First-principles data

Crystal	Symmetry	System	Theory	Remark	Formation energy [eV/atom]
PbMgS2	I-42d	-	SCAN	doubtful: it includes the strain energy of another functional's geometry	-1.00
Mg6ZnAl	Cmmm	Cmmm-ordered	r2SCAN meta-GGA	-	0.00
Ba2SrI6	P-62m	-	r2SCAN+D3(BJ)	-	-2.31
Ag5SbTe4	C2/m	-	PET-MAD-S 1.6 (machine-learned potential)	-	-0.02
Nb6C	P-31m	-	MACE-MPA-0 (machine-learned potential)	-	-0.01
NbAlF5	Immm	-	mBEEF	doubtful: it includes the strain energy of another functional's geometry	-2.86
Hf3PAs	Cmcm	-	HSE06 hybrid DFT	-	-0.93
Pd2NiGa	P4/mmm	-	r2SCAN meta-GGA	-	-0.38
GeTa2C2Sn	I-4m2	-	PET-MAD-S 1.6 (machine-learned potential)	doubtful: it relaxed to a cell whose proportions differ from the given one's by over 8%	0.53
Ca4Pt4AlCd	Pmmm	-	AM05	doubtful: it includes the strain energy of another functional's geometry	-0.81
NbIr2	Fd-3m	-	r2SCAN meta-GGA	-	-0.26
KBiRu2O6	P4/mmm	-	DFT (PBEsol)	-	-1.19